Simulation summary

I4/m Ti5Se4(110) on P2/c ScTaO4(010) was studied in r2SCAN+rVV10 (remark: this method failed a lab check: work of separation), where its work of separation equals 0.98 J/m^2.
Within r2SCAN+rVV10, Nb(110) on MoO2(010) (tugarinovite structure) (remark: this method failed its lab check) is found to have a work of separation of 3.39 J/m^2, a work of adhesion Wad (at most 2γ_metal) of 3.39 J/m^2 and a contact angle θ of 68 °.
Within r2SCAN+rVV10, a MnIr(112) [P4/mmm]/CaPtO3(110) [Cmcm] junction (remark: this method failed a lab check: work of separation) is found to have a work of separation of 3.62 J/m^2.
Within r2SCAN+rVV10, F-43m ZnTe(110) on P-4m2 AlInAs2(112) [zincblende (110)], fit 2 is found to have a work of separation of 1.23 J/m^2, a shortest interfacial contact distance of 2.40 Å and an interfacial dipole step Δ_dip of -0.01 eV.